Calculated properties

compound; symmetry; method; remark; formation energy [eV per atom]; measured
Zr2TiAg; P4/mmm, no. 123; r2SCAN meta-GGA; -; -0.06; -
TaTiMo4; P-3m1; PET-OMat-S (machine-learned potential); -; -0.11; -
Ba3Hf2PbO9; P-3m1, no. 164; HSE06 hybrid DFT; -; -2.95; -
LuRu2RhB2; Cmmm; r2SCAN meta-GGA; -; -0.62; -
Mo3S3Se2Te; P3m1; HSE06 hybrid DFT; doubtful: it includes the strain energy of another functional's geometry; -0.45; -
ordered HgS0.75Te0.25; P-4m2, no. 115; DFT (PBEsol); -; -0.17; -
ordered Hf0.5Ti1.5N; Amm2, no. 38; DFT (PBEsol); -; -1.42; -
CdZnIn4O8; F-43m; DFT (PBEsol); -; -1.52; -
Sn2Ge3Se2S3; Cm, no. 8; MS1; doubtful: it includes the strain energy of another functional's geometry; -0.18; -
LuCoIn5; P4/mmm, no. 123; HSE06 hybrid DFT; -; -0.18; -
Sr2PdPtPb6; Amm2, no. 38; optB88-vdW; doubtful: it includes the strain energy of another functional's geometry; -0.32; -
ordered HgSe0.25Te0.75; Pm, no. 6; PET-OMat-S (machine-learned potential); -; -0.16; -
CaZnPb2As4; I-4; AM05; doubtful: it includes the strain energy of another functional's geometry; -0.08; -
Mg2Hg2SSe3; P3m1; rVV10; -; -0.70; -
BaLaRu2Ge2; P4mm, no. 99; DFT-LDA; doubtful: it includes the strain energy of another functional's geometry; -0.53; -
Al4InP4Sb; I-4, no. 82; PET-MAD-S 1.6 (machine-learned potential); -; -0.54; -
BaCaSi; Pnma, no. 62; DFT-LDA; -; -0.47; -
AuIn3Sb2Te2; P-4m2, no. 115; r2SCAN meta-GGA; -; -0.26; -
MgAu2O4; I4_1/a, no. 88; r²SCAN+D3(BJ); doubtful: it includes the strain energy of another functional's geometry; -0.99; -
ScAg4Al; F-43m, no. 216; DFT (PBEsol); -; -0.09; -
Be4ZnSe5; I-4m2, no. 119; r2SCAN meta-GGA; -; -0.90; -
HfZrTiTe6; P3m1, no. 156; DFT-LDA; doubtful: it includes the strain energy of another functional's geometry; -0.78; -
ZnPb5Se6; C2/m, no. 12; DFT-LDA; doubtful: it includes the strain energy of another functional's geometry; -0.52; -
CdZn3Te3Se; Pmm2, no. 25; MS0; -; -0.48; -
chalcopyrite CuGaSe2; I-42d; DFT (PBEsol); -; -0.46; formation enthalpy -316.6 kJ/mol
In3Ga2Al2As7; R3m, no. 160; DFT (PBEsol); -; -0.27; -
ScTiIr2; Cmmm; r²SCAN+SOC; doubtful: it includes the strain energy of another functional's geometry; -1.00; -
Hf5Ru3; P4/mmm; vdW-DF3-opt1; -; -0.58; -
Zn3SeTe2; P6_3mc, no. 186; AM05; doubtful: it includes the strain energy of another functional's geometry; -0.33; -
HfTaB4; P6/mmm, no. 191; TPSS; doubtful: it includes the strain energy of another functional's geometry; -0.90; -
ordered Sc0.6Al0.4N; R-3m, no. 166; r2SCAN meta-GGA; -; -1.81; -
Hf2AlC MAX phase; P63/mmc; SOGGA; -; -0.74; -